Computed values

Within PET-OMat-S+D3(BJ) (machine-learned potential), GaBNAs (space group P-6m2) (remark: without LO-TO splitting) is found to have a highest zone-center phonon frequency of 900 cm⁻¹.

MgS (space group P6_3mc, no. 186) (under biaxial strain of +2.4% in the (0001) plane, other dimensions fixed) was studied in PBE+D3, where its energy relative to the unstrained cell equals 10.84 meV/atom and its mean in-plane stress, positive in tension equals 2.966 GPa.

LuNi2O4 (space group C2/m) was studied in PBE+U, where its formation energy equals -2.10 eV per atom.

Within GGA-PBEsol, AgLi4F5 (space group I4/mmm, no. 139) is found to have a hole mass (harmonic mean over directions) of 0.983 m_e.

Sr5Bi3 (space group P63/mcm) was studied in GGA-PBEsol, where its lattice constant a equals 9.641 Å, its lattice constant c equals 7.409 Å, its density equals 5.931 g/cm³, its mean distance to the nearest neighbour equals 3.360 Å, its shortest distance from Sr to its first shell of neighbours equals 3.312 Å and its longest distance from Sr to its first shell of neighbours equals 4.101 Å. Experiment gives it a = 9.63, c = 7.63 Å (Mn5Si3 type, X-ray diffraction) and a density of 5.77 g/cm³ (Mn5Si3 type, X-ray diffraction).

Within r2SCAN meta-GGA, NiAs3 (space group Im-3, no. 204) (at the lattice parameters of NiP3) is found to have a density of states within about 0.4 eV of the Fermi level of 0.406 states/eV per atom.

Within Stillinger-Weber (force field), ordered ZnSe0.5Te0.5 (space group Pm, no. 6) is found to have a volume of 25.6 Å³ per atom.

Within GGA-PBE, PtMnK4F12 (space group R-3m, no. 166) is found to have a formation energy of -2.43 eV per atom.

Ni2Pt3CoFe2 (space group Pmm2, no. 25) (under biaxial strain of +1% in the (001) plane) was studied in GGA-PBEsol, where its lattice constant a equals 3.744 Å, its lattice constant b equals 3.757 Å, its lattice constant c equals 7.219 Å, its density equals 14.28 g/cm³, its mean distance to the nearest neighbour equals 2.582 Å and its shortest distance from Pt to its first shell of neighbours equals 2.567 Å.

Within HSE06 hybrid DFT, a sheet of NiCl2 is found to have an electron affinity of 3.88 eV.

Within Stillinger-Weber (force field), ordered ZnS0.5Se0.5 (space group R3m, no. 160) is found to have an elastic constant C44 of 35.41 GPa.

Al4Sb3P (space group P-43m) (on the lattice of Al4As3P) was studied in GGA-PBEsol, where its mean distance to the nearest neighbour equals 2.360 Å and its mean distance from the Sb site to its 4 nearest neighbours equals 2.492 Å.

HfZrCrN3 (space group Imm2) (at 6 GPa) was studied in PBE+rVV10L (remark: doubtful), where its density of states within about 0.2 eV of the Fermi level equals 0.418 states/eV per atom.

GaAl3N4 (space group P-43m) (-0.8% biaxial strain in the (001) plane) was studied in PBE+D3, where its mean electron effective mass equals 0.42 electron masses.

Within WC, GeO (space group Fm-3m, no. 225) is found to have a computed band gap of 0.00 eV.

Ti4ScHf3Si8 (space group Pm, no. 6) was studied in r2SCAN+SOC (remark: doubtful: the average over energy may be far from the value at the Fermi level itself, and can even change the other way), where its density of states within about 0.4 eV of the Fermi level equals 0.363 states/eV per atom.

Within GGA-PBEsol, HfAlLuO5 (space group Amm2, no. 38) is found to have a volume of 12.9 Å³ per atom.

GaNaOS (space group P3m1, no. 156) was studied in GGA-PBE, where its formation energy equals -0.94 eV per atom.

Within DFT-LDA, GaScSb2 (space group P3m1, no. 156) (at the lattice parameters of AlGaSb2) (remark: without LO-TO splitting) is found to have a highest zone-center phonon frequency of 269 cm⁻¹.

Within SevenNet-0 (machine-learned potential), ordered Ba0.5Sr0.5RuO3 (space group Fm-3m, no. 225) is found to have a volume of 13.0 Å³ per atom.

ReTaS2Te2 (space group P-6m2, no. 187) was studied in rev-vdW-DF2, where its volume equals 21.5 Å³ per atom.

ordered W0.5Mo0.5Te2 (space group P-6m2, no. 187) was studied in DFT-LDA (remark: doubtful: it includes the strain energy of another functional's geometry), where its formation energy equals -0.19 eV per atom.

A sheet of Bi3SbTe6 was studied in GGA-PBEsol, where its lattice constant a equals 4.307 Å, its lattice constant b equals 7.479 Å, its mean distance to the nearest neighbour equals 3.037 Å and its height between the outermost atoms equals 7.483 Å.

Within GLLB-SC, a sheet of ScBCO (on the lattice of InBCO) is found to have a mean electron effective mass of 0.68 electron masses.